{"compound": "K2Te", "space_group": "Immm", "system": "under +1% of biaxial strain in the (110) plane", "method": "HSE06@PBE", "calculated widest gap near the Fermi level [eV]": 2.795, "calculated gap between filled and empty levels [eV]": 2.795}
{"compound": "indium(II) telluride (InTe)", "space_group": "R3m, no. 160", "system": "nanosheet, number of layers: 1", "method": "vdW-DF", "hole mass (harmonic mean over directions) [m_e]": 2.252}